DFT results

antipolar orthorhombic (Pbca) HfO<sub>2</sub> doped with 6.25 cat.% Li, charge-compensated by oxygen vacancies on 4.69% of the O sites, no applied stress, one SQS realization with cell contents Hf<sub>30</sub>Li<sub>2</sub>O<sub>61</sub> by r²SCAN+rVV10 -> mean Bader charge on Li atoms 0.91 e, mean Bader charge on Hf atoms 2.72 e, mean Bader charge on O atoms -1.37 e